Ca₂Pt₄AgGe₃ (P4̄m2, No. 115) / DFT-r2SCAN (remark: elastically unstable) / crystallographic density Dx 10.4 g/cm3
MgNiRhSn (F-43m) / DFT-r2SCAN / elastic stiffness constant C11 148 GPa / elastic stiffness constant C12 145 GPa / elastic stiffness constant C44 85.9 GPa